First-principles data

We ran BLYP on Cd2 S1 Sn1 Te2 in Imm2, #44 (cell parameters taken from SnGe₂STe₂) and found that its DOS within ~0.2 eV of E_F is 0.227 states/eV per atom.